r²SCAN predicts that a Zn atom (bonded to 4 O; 2.79 Å from the defect) at interstitial H (charge -1; as H on metal; nearest metals Zn at 1.6 Å, Ga at 2.4 Å, Zn at 2.8 Å, Zn at 2.9 Å and Zn at 3.0 Å) in amorphous indium gallium zinc oxide with an atomic ratio of In:Ga:Zn = 1:3:6 (remark: such values missed their lab check; a learned potential made the glass; usually not the lowest form at this charge) has a ⁶⁷Zn NMR quadrupolar coupling parameter C_Q of 27.4 MHz and an electric-field-gradient (EFG) asymmetry η of 0.87. HSE06 on r2SCAN+rVV10 geometries gives Lu/Nb co-substituted Pca2₁ HfO2 (Lu on 3.12% of cation sites, Nb on 3.12% of cation sites) (fully relaxed, one Hf30LuNbO64 SQS, uniform shift-across (SA) switching path through Pbcm, O passing through the cation planes) (remark: not checked against measurements) a polarization switching barrier of 194.2 meV per formula unit. optB88-vdW//rev-vdW-DF2 gives the reaction MoO2(acac)2* + O* → MoO2(CH3C(O)CHC(CH2)O)(acac)* + OH* on Mo(321) (acac: acetylacetonate) (remark: the same calculation in rev-vdW-DF2 missed its lab check; the barrier may be far too high, as the path may not begin at the reactant's lowest pose) a barrier height from the separately adsorbed reactants of 1.75 eV. transition-state theory on HSE06-D3(BJ)//r2SCAN+rVV10 predicts that the ligand transfer F* + Al(CH3)3 → CH3* + AlF(CH3)2, which hands CH3 to a top Si atom (originally bonded to 3 O and 1 F) on α-cristobalite SiO2(101) at a surface fluorine density of 4.9 nm⁻² (surface area of 1.63 nm² per cell) (remark: r2SCAN+rVV10 missed its lab check on barriers; a higher saddle may lie on the way) has a log10 of the rate of passing over the activation barrier in s⁻¹ per available site, gas reactant at 1 Torr, 150 °C of -2.9, a log10 of the rate of passing over the activation barrier in s⁻¹ per available site, gas reactant at 1 Torr, 250 °C of -2.4, a log10 of the rate of passing over the activation barrier in s⁻¹ per available site, gas reactant at 1 Torr, 350 °C of -2.1, a log10 of the rate coefficient in s⁻¹ for crossing the activation barrier from the adsorbed state, 150 °C of 3.7, a log10 of the rate coefficient in s⁻¹ for crossing the activation barrier from the adsorbed state, 250 °C of 5.1 and a log10 of the rate coefficient in s⁻¹ for crossing the activation barrier from the adsorbed state, 350 °C of 6.1. PBE0-D3(BJ)//ωB97X-D3(BJ) predicts that the gas-phase dissociative ionization e⁻ + GeH3(SiMe3) → GeH2(SiMe3) + H⁺ + 2 e⁻ (remark: not checked against measurements) has a thermochemical threshold Eth(0 K) of 16.95 eV. DD-r2SCAN predicts that interstitial Ta in monoclinic HfO2 (P21/c) (net spin 0 μB at charge +3 and 1 μB at charge +2) (remark: the spin is unsure; a lower electronic state was found; the host also self-traps holes; such values missed their lab check) has an emission bandwidth at 0 K for hole capture by a center of charge +2 of 0.47 eV. transition-state theory on PBEsol gives a single Ru adatom at a B step (with a triangular microfacet) of Ru(0001), with In in every third edge site (remark: the same calculation in r2SCAN+rVV10 missed its lab check on barriers; the adatom is metastable, as it's lower once it enters or rearranges the surface; functionals disagree on its spin; the added element's arrangement is assumed) an intralayer hop rate per path on the terrace, 25 °C of 0.0049 s⁻¹, an intralayer hop rate per path on the terrace, 100 °C of 4.7 s⁻¹, an intralayer hop rate per path on the terrace, 250 °C of 12000 s⁻¹ and an intralayer hop rate per path on the terrace, 400 °C of 910000 s⁻¹. HISS predicts that O vacancy with added N near the amorphous Al2O3/amorphous InGaZn4O7 interface (0.2 Å from interface 2 on the amorphous InGaZn4O7 side) (remark: one site in one model; includes a wider rearrangement of the stack; the same calculation in HSE06 missed its lab check) has an E(+3/-1) − EV, with EV of amorphous InGaZn4O7 of 2.38 eV.